Relaxed structures from a DFT study of Cd on Al's site at the Al core of the 90° Shockley partial in AlSb (F-43m)

They can include metastable forms and reference structures, such as a clean host or a free molecule. Learned potentials proposed many of the starting structures, and made any amorphous part.

The defect in the dipole's cell (Al287CdSb288, charge +3), relaxed in r2SCAN:
576
Lattice="21.3824 -21.4636 0.0156 23.9224 21.4636 -0.0279 0 0 17.4789" pbc="T T T"
Sb 22.254 -18.339 0.023
Al 24.748 -17.427 0.031
Sb 17.071 -14.753 0.017
Sb 24.633 -14.753 0.018
Al 19.599 -13.858 0.018
Al 27.115 -13.804 0.012
Sb 11.958 -11.189 0.027
Sb 19.564 -11.178 0.01
Sb 27.088 -11.144 0.004
Al 22.088 -10.282 0.007
Al 9.395 -6.673 0.023
Al 32.133 -6.737 0.017
Sb 32.195 -4.063 0.016
Sb 9.326 -3.976 0.029
Al 4.191 -3.125 0.025
Al 1.253 0.457 0.036
Cd 15.311 0.649 0.014
Sb 8.308 3.139 0.006
Sb 38.59 3.084 0.016
Al 25.553 4.042 -0.011
Al 41.115 4.033 -0.002
Sb 33.322 6.646 0.036
Sb 18.187 6.732 -0.007
Sb 25.683 6.717 -0.005
Al 20.695 7.615 -0.01
Al 28.222 7.603 0.004
Al 35.868 7.565 0.005
Sb 13.216 10.281 -0.015
Sb 20.726 10.283 0.001
Sb 28.27 10.287 0.002
Al 15.725 11.136 0.024
Al 23.233 11.186 -0.006
Al 30.806 11.175 0.018
Sb 23.197 13.863 -0.007
Sb 30.791 13.868 0.003
Al 18.194 14.678 -0.011
Al 25.71 14.757 -0.006
Sb 25.598 17.436 -0.013
Al 20.559 18.315 -0.016
Sb 3.814 -0.456 0.114
Al 8.801 0.483 0.116
Al 33.298 3.944 0.088
Sb 15.699 13.792 0.071
Al 34.719 -3.273 0.212
Sb 35.255 -0.664 0.736
Sb 37.901 -0.666 1.933
Al 12.15 0.746 1.875
Al 13.257 -6.652 2.136
Sb 13.323 -3.944 2.062
Sb 31.337 -0.495 2.12
Sb 23.898 -0.447 2.148
Al 26.461 0.47 2.095
Sb 11.877 3.336 2.127
Al 9.459 7.67 2.131
Sb 18.494 -18.326 2.2
Al 21.007 -17.422 2.208
Sb 20.874 -14.751 2.2
Sb 28.361 -14.709 2.18
Al 15.753 -13.902 2.201
Al 23.383 -13.853 2.199
Sb 15.75 -11.199 2.193
Sb 23.343 -11.178 2.189
Sb 30.824 -11.149 2.17
Al 10.691 -10.26 2.215
Al 18.291 -10.298 2.195
Al 25.848 -10.269 2.19
Al 33.345 -10.334 2.179
Sb 33.338 -7.692 2.183
Sb 18.336 -7.608 2.195
Sb 25.879 -7.598 2.181
Sb 10.705 -7.546 2.207
Al 20.876 -6.713 2.186
Al 28.39 -6.709 2.177
Sb 5.514 -3.996 2.213
Sb 21.009 -4.03 2.184
Sb 28.49 -4.034 2.171
Al 38.267 -3.306 2.19
Al 31.002 -3.168 2.195
Al 8.041 -3.053 2.245
Al 15.952 -3.143 2.17
Al 23.552 -3.115 2.172
Al 18.905 0.433 2.164
Al 42.815 0.475 2.162
Sb 4.612 3.118 2.196
Sb 19.246 3.103 2.156
Sb 26.823 3.132 2.161
Al 37.182 3.888 2.197
Al 21.772 4.02 2.164
Al 29.406 4 2.174
Al 7.059 4.099 2.162
Al 14.389 4.192 2.18
Sb 37.132 6.606 2.182
Sb 21.913 6.696 2.175
Sb 29.497 6.688 2.181
Sb 14.43 6.827 2.195
Al 16.96 7.615 2.182
Al 24.431 7.612 2.178
Al 32.055 7.553 2.23
Sb 16.974 10.27 2.204
Sb 24.483 10.292 2.181
Sb 32.087 10.261 2.203
Al 19.475 11.163 2.186
Al 27.007 11.191 2.184
Sb 19.438 13.831 2.188
Sb 26.99 13.876 2.181
Al 21.932 14.742 2.179
Al 29.516 14.779 2.188
Sb 21.815 17.417 2.17
Al 24.306 18.328 2.17
Sb 23.963 21.001 2.187
Al 35.836 -6.85 2.297
Sb 16.375 -0.513 2.268
Al 5.137 0.47 2.263
Sb 34.532 3.037 2.322
Sb 35.799 -4.201 2.425
Sb 7.765 -0.368 2.424
Al 33.787 0.459 2.654
Sb 12.743 -0.469 4.146
Al 30.088 0.467 4.249
Al 38.914 0.455 4.236
Sb 14.513 -7.552 4.35
Al 12.117 -3.1 4.293
Sb 41.506 -0.462 4.282
Sb 27.58 -0.449 4.318
Al 22.668 0.457 4.349
Sb 15.546 3.139 4.325
Sb 23.012 3.122 4.346
Al 18.061 4.025 4.345
Al 25.56 4.034 4.344
Al 41.11 4.024 4.348
Sb 10.699 6.847 4.322
Al 20.559 18.335 4.347
Sb 22.265 -18.339 4.392
Al 24.759 -17.427 4.397
Sb 17.068 -14.763 4.38
Sb 24.629 -14.759 4.385
Al 19.597 -13.868 4.381
Al 27.121 -13.851 4.381
Sb 11.958 -11.202 4.393
Sb 19.567 -11.19 4.374
Sb 27.074 -11.189 4.372
Al 14.487 -10.262 4.371
Al 22.09 -10.292 4.373
Al 29.573 -10.305 4.36
Sb 29.572 -7.656 4.362
Sb 22.131 -7.613 4.364
Al 32.094 -6.88 4.369
Al 17.078 -6.703 4.383
Al 24.649 -6.701 4.363
Al 9.447 -6.59 4.398
Sb 32.09 -4.247 4.356
Sb 39.494 -4.099 4.403
Sb 17.178 -4.016 4.388
Sb 24.774 -4.026 4.353
Sb 9.46 -3.853 4.407
Al 4.17 -3.134 4.388
Al 19.756 -3.125 4.363
Al 27.295 -3.12 4.352
Sb 3.838 -0.457 4.404
Sb 20.09 -0.453 4.38
Al 1.291 0.463 4.372
Al 15.251 0.475 4.415
Sb 30.657 3.097 4.386
Sb 38.566 3.111 4.362
Sb 8.212 3.266 4.39
Al 10.669 4.213 4.362
Sb 33.317 6.634 4.443
Sb 18.165 6.694 4.366
Sb 25.691 6.714 4.356
Al 35.869 7.549 4.376
Al 20.677 7.59 4.358
Al 28.232 7.609 4.361
Al 13.203 7.689 4.373
Sb 13.204 10.327 4.374
Sb 20.716 10.261 4.365
Sb 28.286 10.3 4.365
Al 15.732 11.122 4.397
Al 23.222 11.174 4.366
Al 30.824 11.205 4.378
Sb 15.718 13.767 4.442
Sb 23.189 13.851 4.364
Sb 30.834 13.913 4.369
Al 18.194 14.696 4.382
Al 25.7 14.748 4.363
Sb 25.583 17.426 4.356
Al 33.285 3.93 4.508
Al 34.513 -3.298 4.602
Al 8.796 0.686 4.727
Sb 34.007 -0.678 5.139
Al 11.133 0.716 5.884
Sb 31.348 -0.663 6.3
Sb 18.356 -7.614 6.55
Sb 25.862 -7.619 6.549
Al 20.89 -6.714 6.547
Al 28.371 -6.747 6.548
Sb 28.442 -4.085 6.544
Sb 21.022 -4.034 6.533
Al 30.956 -3.292 6.529
Al 23.563 -3.119 6.539
Sb 23.9 -0.451 6.527
Sb 37.91 -0.51 6.473
Al 26.433 0.485 6.519
Al 42.793 0.46 6.47
Sb 19.256 3.108 6.536
Sb 26.801 3.145 6.538
Sb 11.901 3.213 6.468
Al 21.788 4.019 6.534
Al 29.369 4.032 6.543
Al 14.386 4.097 6.498
Sb 14.431 6.749 6.53
Sb 21.914 6.696 6.543
Al 24.436 7.603 6.542
Al 9.459 7.671 6.525
Sb 24.48 10.282 6.548
Sb 26.976 13.857 6.547
Al 21.933 14.748 6.546
Sb 21.818 17.427 6.535
Al 24.311 18.337 6.54
Sb 23.979 21.014 6.52
Sb 18.469 -18.338 6.564
Al 20.989 -17.438 6.573
Sb 20.862 -14.765 6.569
Sb 28.353 -14.7 6.589
Al 15.798 -13.857 6.567
Al 23.373 -13.867 6.57
Sb 15.772 -11.17 6.552
Sb 23.333 -11.193 6.56
Sb 30.822 -11.144 6.552
Al 10.694 -10.264 6.578
Al 18.311 -10.294 6.56
Al 25.837 -10.287 6.554
Al 33.335 -10.303 6.577
Sb 33.333 -7.658 6.581
Sb 10.708 -7.548 6.578
Al 35.844 -6.84 6.636
Al 13.259 -6.647 6.553
Sb 5.476 -4.032 6.569
Sb 13.317 -3.932 6.55
Al 38.23 -3.19 6.565
Al 7.993 -3.093 6.581
Al 15.927 -3.089 6.582
Al 4.933 0.467 6.642
Al 18.843 0.452 6.578
Sb 4.595 3.132 6.582
Al 37.28 4.01 6.583
Al 7.052 4.109 6.602
Sb 29.484 6.711 6.555
Sb 37.191 6.692 6.56
Al 16.946 7.598 6.551
Al 32.038 7.585 6.598
Sb 16.969 10.255 6.579
Sb 32.081 10.283 6.57
Al 19.475 11.142 6.551
Al 27.004 11.174 6.55
Sb 19.449 13.806 6.552
Al 29.501 14.749 6.55
Sb 35.812 -4.189 6.714
Sb 7.445 -0.457 6.728
Sb 16.221 -0.405 6.714
Sb 34.739 3.085 6.698
Al 35.477 0.502 7.02
Sb 11.248 -0.435 8.376
Sb 27.755 -0.447 8.637
Al 39.165 0.445 8.605
Al 30.351 0.462 8.601
Sb 19.569 -11.19 8.746
Sb 27.084 -11.142 8.746
Al 14.497 -10.288 8.742
Al 22.091 -10.288 8.745
Al 29.59 -10.254 8.733
Sb 14.542 -7.592 8.717
Sb 22.132 -7.608 8.735
Sb 29.617 -7.592 8.738
Al 17.097 -6.723 8.732
Al 24.652 -6.701 8.735
Sb 39.487 -4.126 8.723
Sb 17.227 -4.04 8.717
Sb 24.783 -4.02 8.725
Al 11.834 -3.078 8.651
Al 19.793 -3.142 8.723
Al 27.308 -3.106 8.724
Sb 20.15 -0.476 8.699
Sb 41.676 -0.468 8.694
Al 22.684 0.462 8.701
Sb 23.018 3.126 8.721
Sb 30.688 3.118 8.702
Sb 15.579 3.286 8.724
Al 25.56 4.043 8.725
Al 41.115 4.03 8.737
Al 10.735 4.149 8.658
Al 18.113 4.075 8.722
Sb 18.187 6.731 8.736
Sb 25.684 6.717 8.733
Sb 10.706 6.792 8.694
Al 13.215 7.634 8.717
Al 20.698 7.613 8.73
Al 28.223 7.601 8.743
Al 35.869 7.564 8.744
Sb 13.213 10.278 8.724
Sb 20.726 10.281 8.74
Sb 28.268 10.284 8.741
Al 23.232 11.185 8.733
Sb 23.196 13.863 8.732
Sb 30.783 13.862 8.744
Al 18.194 14.678 8.728
Al 25.708 14.756 8.734
Sb 25.594 17.435 8.728
Al 20.56 18.314 8.724
Sb 22.247 -18.341 8.764
Al 24.74 -17.426 8.776
Sb 17.072 -14.756 8.756
Sb 24.627 -14.753 8.759
Al 19.601 -13.868 8.757
Al 27.108 -13.803 8.757
Sb 11.958 -11.19 8.767
Al 9.386 -6.684 8.764
Al 32.13 -6.731 8.756
Sb 32.194 -4.058 8.755
Sb 9.298 -3.99 8.773
Al 4.187 -3.128 8.767
Al 1.248 0.456 8.775
Sb 8.303 3.144 8.753
Sb 38.59 3.082 8.755
Al 33.298 3.944 8.826
Sb 33.322 6.646 8.775
Al 15.723 11.134 8.764
Al 30.803 11.17 8.758
Sb 15.698 13.791 8.81
Sb 3.809 -0.458 8.856
Al 8.707 0.48 8.881
Al 15.132 0.686 8.925
Al 34.72 -3.271 8.952
Sb 35.255 -0.662 9.476
Al 12.64 0.71 10.332
Sb 37.902 -0.665 10.672
Sb 13.324 -3.929 10.784
Al 26.478 0.471 10.826
Sb 11.923 3.231 10.837
Sb 18.492 -18.327 10.942
Sb 20.873 -14.753 10.943
Sb 28.356 -14.711 10.922
Al 15.753 -13.905 10.941
Al 23.381 -13.854 10.943
Sb 15.751 -11.203 10.933
Sb 23.342 -11.179 10.931
Sb 30.821 -11.149 10.908
Al 18.295 -10.312 10.929
Al 25.846 -10.268 10.933
Al 33.339 -10.326 10.912
Sb 33.335 -7.686 10.919
Sb 18.347 -7.627 10.919
Sb 25.879 -7.596 10.923
Sb 10.709 -7.54 10.946
Al 20.883 -6.721 10.92
Al 28.388 -6.705 10.919
Al 13.262 -6.642 10.87
Sb 21.021 -4.039 10.913
Sb 28.489 -4.03 10.913
Al 38.267 -3.306 10.929
Al 31.001 -3.166 10.936
Al 15.955 -3.122 10.875
Al 23.562 -3.117 10.906
Sb 16.465 -0.47 10.905
Sb 23.923 -0.45 10.868
Sb 31.335 -0.493 10.861
Al 19 0.461 10.887
Al 42.817 0.474 10.903
Sb 4.605 3.116 10.94
Sb 19.279 3.125 10.909
Sb 26.827 3.135 10.9
Al 37.182 3.887 10.936
Al 21.802 4.032 10.908
Al 29.409 4.002 10.914
Al 7.053 4.096 10.906
Al 14.385 4.185 10.913
Sb 37.131 6.604 10.922
Sb 21.922 6.705 10.916
Sb 29.5 6.69 10.921
Sb 14.447 6.819 10.921
Al 16.968 7.621 10.925
Al 24.439 7.617 10.918
Al 9.456 7.669 10.867
Sb 16.977 10.274 10.943
Sb 24.485 10.295 10.921
Sb 32.089 10.264 10.942
Al 19.478 11.166 10.925
Al 27.008 11.192 10.925
Sb 19.439 13.833 10.927
Sb 26.988 13.875 10.922
Al 21.933 14.743 10.919
Al 29.514 14.777 10.931
Sb 21.815 17.418 10.91
Al 24.306 18.328 10.912
Sb 23.966 21.002 10.932
Al 21.005 -17.424 10.952
Al 10.694 -10.256 10.955
Al 35.835 -6.848 11.036
Sb 5.508 -4 10.957
Al 8.033 -3.055 10.995
Al 5.119 0.466 11.017
Al 32.057 7.556 10.97
Sb 34.531 3.037 11.062
Sb 35.799 -4.199 11.165
Sb 7.732 -0.377 11.195
Al 33.786 0.459 11.395
Sb 12.815 -0.436 12.774
Al 12.152 -3.049 13.021
Sb 41.506 -0.461 13.022
Al 30.087 0.467 12.991
Al 38.914 0.455 12.975
Al 10.697 4.182 13.041
Sb 10.708 6.824 13.038
Sb 22.264 -18.339 13.136
Al 24.758 -17.429 13.142
Sb 17.068 -14.763 13.121
Sb 24.628 -14.76 13.128
Al 19.596 -13.867 13.124
Al 27.12 -13.852 13.123
Sb 11.959 -11.2 13.132
Sb 19.566 -11.189 13.116
Sb 27.074 -11.188 13.113
Al 14.487 -10.258 13.109
Al 22.089 -10.29 13.114
Al 29.573 -10.305 13.098
Sb 29.571 -7.655 13.102
Sb 22.13 -7.612 13.106
Sb 14.514 -7.547 13.084
Al 32.093 -6.879 13.108
Al 17.084 -6.715 13.092
Al 24.647 -6.699 13.105
Al 9.457 -6.573 13.136
Sb 32.089 -4.247 13.097
Sb 39.493 -4.098 13.143
Sb 17.196 -4.034 13.076
Sb 24.773 -4.023 13.095
Sb 9.486 -3.835 13.142
Al 4.171 -3.134 13.133
Al 19.772 -3.132 13.089
Al 27.294 -3.117 13.094
Sb 20.164 -0.466 13.093
Sb 27.577 -0.446 13.061
Al 1.291 0.463 13.121
Al 15.312 0.453 13.085
Al 22.717 0.458 13.072
Sb 15.559 3.133 13.055
Sb 23.025 3.127 13.093
Sb 30.657 3.098 13.127
Sb 38.565 3.111 13.103
Sb 8.23 3.257 13.119
Al 18.065 4.026 13.095
Al 25.569 4.038 13.087
Al 41.109 4.024 13.09
Sb 18.171 6.696 13.107
Sb 25.697 6.719 13.097
Al 20.682 7.592 13.101
Al 28.236 7.613 13.101
Al 35.869 7.551 13.116
Al 13.2 7.7 13.084
Sb 13.202 10.336 13.1
Sb 20.718 10.263 13.104
Sb 28.291 10.304 13.105
Al 15.733 11.125 13.134
Al 23.224 11.176 13.106
Al 30.829 11.212 13.118
Sb 23.191 13.853 13.104
Sb 30.843 13.92 13.109
Al 18.195 14.698 13.122
Al 25.701 14.749 13.104
Sb 25.584 17.426 13.098
Al 20.559 18.335 13.088
Sb 3.835 -0.458 13.164
Al 33.285 3.931 13.248
Sb 33.317 6.636 13.183
Sb 15.718 13.77 13.18
Al 34.511 -3.298 13.342
Al 8.83 0.678 13.47
Sb 34.005 -0.678 13.881
Al 11.214 0.753 14.524
Sb 31.345 -0.664 15.043
Sb 37.909 -0.51 15.212
Al 42.791 0.461 15.212
Sb 11.908 3.246 15.186
Al 14.385 4.141 15.201
Sb 14.428 6.787 15.243
Al 9.469 7.662 15.243
Sb 18.469 -18.337 15.306
Al 20.988 -17.435 15.316
Sb 20.862 -14.761 15.312
Sb 28.362 -14.703 15.324
Al 15.797 -13.853 15.306
Al 23.373 -13.864 15.311
Sb 15.771 -11.165 15.291
Sb 23.332 -11.19 15.303
Sb 30.827 -11.151 15.284
Al 10.696 -10.258 15.317
Al 18.308 -10.283 15.298
Al 25.837 -10.284 15.295
Al 33.338 -10.306 15.311
Sb 33.334 -7.661 15.319
Sb 18.348 -7.601 15.285
Sb 25.86 -7.616 15.292
Sb 10.715 -7.541 15.314
Al 20.886 -6.709 15.287
Al 28.37 -6.746 15.289
Al 13.263 -6.631 15.288
Sb 28.439 -4.084 15.287
Sb 5.49 -4.028 15.308
Sb 21.017 -4.03 15.276
Sb 13.336 -3.916 15.28
Al 30.955 -3.293 15.27
Al 38.229 -3.19 15.304
Al 8.01 -3.086 15.315
Al 15.968 -3.133 15.278
Al 23.559 -3.115 15.28
Sb 16.389 -0.505 15.257
Sb 23.895 -0.448 15.28
Al 18.919 0.432 15.276
Al 26.43 0.487 15.266
Sb 4.609 3.128 15.318
Sb 19.252 3.103 15.283
Sb 26.802 3.146 15.283
Al 21.78 4.018 15.277
Al 29.37 4.033 15.285
Al 37.279 4.011 15.323
Al 7.065 4.105 15.327
Sb 21.916 6.696 15.284
Sb 29.486 6.713 15.296
Sb 37.191 6.694 15.299
Al 16.949 7.607 15.288
Al 24.437 7.604 15.283
Al 32.038 7.588 15.338
Sb 16.973 10.263 15.317
Sb 24.482 10.283 15.288
Sb 32.084 10.287 15.31
Al 19.478 11.146 15.29
Al 27.006 11.177 15.29
Sb 19.451 13.81 15.291
Sb 26.981 13.859 15.287
Al 21.935 14.75 15.286
Al 29.506 14.754 15.289
Sb 21.818 17.428 15.275
Al 24.311 18.337 15.281
Sb 23.975 21.014 15.264
Al 35.844 -6.84 15.375
Al 4.964 0.463 15.391
Sb 34.738 3.086 15.438
Sb 35.812 -4.19 15.454
Sb 7.482 -0.449 15.476
Al 35.476 0.503 15.76
Sb 11.436 -0.385 17.09
Al 39.163 0.445 17.345
Al 30.345 0.462 17.344
Al 11.868 -3.066 17.402
Sb 41.673 -0.468 17.433
Sb 27.746 -0.446 17.385
Sb 30.687 3.117 17.443
Sb 15.518 3.374 17.441
Al 10.716 4.172 17.366
Sb 10.711 6.81 17.427
Al 13.222 7.637 17.45
Al 14.496 -10.282 17.481
Al 29.596 -10.26 17.468
Sb 14.541 -7.585 17.455
Sb 22.125 -7.601 17.478
Sb 29.62 -7.597 17.475
Al 17.095 -6.712 17.477
Al 24.647 -6.697 17.477
Sb 39.486 -4.125 17.462
Sb 17.221 -4.032 17.467
Sb 24.776 -4.016 17.469
Al 19.786 -3.136 17.467
Al 27.303 -3.106 17.466
Sb 20.131 -0.471 17.463
Al 22.665 0.461 17.456
Sb 23.011 3.124 17.464
Al 18.065 4.073 17.457
